DFT results

HgZn2SSe2 (space group Cm, No. 8) by Stillinger-Weber (force field) -> Voigt–Reuss–Hill shear modulus 27.11 GPa, Hill-averaged Young's modulus 71.96 GPa, isotropic Poisson ratio (VRH) 0.327, aggregate compressional wave velocity VP 4.144 km/s, aggregate shear-wave velocity VS 2.100 km/s, θD^el 244.8 K